At the r²SCAN on HSE06 geometries level, the Ti–C complex (Ti_Si–C_Si) in β-Si₃N₄ (charge -1, spin 1/2, about Cs symmetry, nucleus: N with 1 C at 1.34 Å, 1 Si at 1.71 Å and 1 Ti at 1.99 Å, 1.99 Å from the atom with the most spin) (remark: the sign means little, as η is near 1) shows a quadrupolar coupling constant C_Q for nitrogen-14 of 3.22 MHz. At the r²SCAN on HSE06 geometries level, the Li–Ga complex (Li_Al–Ga_Al) in AlN (charge -1, spin 1/2, about Cs symmetry, nucleus: N with 2 Al at 1.88 Å, 1 Ga at 1.93 Å and 1 Li at 2.36 Å, with the most spin) shows a quadrupolar coupling constant C_Q for nitrogen-14 of 4.51 MHz and a N↑ − N↓ in the atom's Voronoi cell of 0.686 electrons. According to r²SCAN on HSE06 geometries, the H–N complex (Hᵢ–N_B) in h-BN (P6₃/mmc, hexagonal) (at the measured lattice, charge 0, spin 1/2, about Cs symmetry, nucleus: N with 2 N at 1.40 Å, part of the defect and with the most spin) has a quadrupolar coupling constant C_Q for nitrogen-14 of 4.56 MHz and a N↑ − N↓ in the atom's Voronoi cell of 0.649 electrons. At the r²SCAN on HSE06 geometries level, the N–N complex (N_O–N_O) in cubic Y₂O₃ (charge +3, spin 1/2, about C1 symmetry, nucleus: N with 1 N at 1.18 Å and 3 Y at 2.42 to 2.95 Å, part of the defect and with the most spin) shows a quadrupolar coupling constant C_Q for nitrogen-14 of 5.14 MHz and a N↑ − N↓ in the atom's Voronoi cell of 0.427 electrons. According to r²SCAN on HSE06 geometries, interstitial Ir in wurtzite GaN (P63mc) (charge 0, spin 1/2, about Cs symmetry, nucleus: N with 4 Ga at 1.91 to 2.06 Å and 1 Ir at 2.44 Å, 2.44 Å from the atom with the most spin) has a quadrupolar coupling constant C_Q for nitrogen-14 of -0.71 MHz and a N↑ − N↓ in the atom's Voronoi cell of 0.052 electrons. According to r²SCAN on HSE06 geometries, the N–Ga complex (N_O–Ga_Sn) in rutile SnO₂ (P4₂/mnm, tetragonal) (charge -1, spin 1/2, about C2v symmetry, nucleus: N with 1 Ga at 2.03 Å and 2 Sn at 2.11 Å, part of the defect and with the most spin) has a quadrupolar coupling constant C_Q for nitrogen-14 of 4.15 MHz and a N↑ − N↓ in the atom's Voronoi cell of 0.929 electrons. At the r²SCAN on HSE06 geometries level, the N–N complex (N_O–N_O) in ordered Hf₀.₅Zr₀.₅O₂ (Pc, monoclinic) (polar orthorhombic phase, Hf and Zr in alternate (001) planes, charge +3, spin 1/2, on the O site with 2 Hf and 1 Zr at a mean 2.11 Å and the O site with 2 Hf and 2 Zr at a mean 2.19 Å, about C1 symmetry, nucleus: N with 1 N at 1.17 Å, 2 Hf at 2.26 to 2.70 Å and 1 Zr at 2.42 Å, part of the defect and with the most spin) shows a quadrupolar coupling constant C_Q for nitrogen-14 of 3.46 MHz and a N↑ − N↓ in the atom's Voronoi cell of 0.449 electrons.